Simulation summary

Formula, Space group, Theory, Valence spin splitting [meV], Valence spin splitting coefficient α [eV Å], Conduction spin splitting [meV], Conduction spin splitting coefficient α [eV Å]
Pb(HF2)F3, C2/c, r2SCAN + spin-orbit coupling, 0.00, 0.00, 0.00, 0.00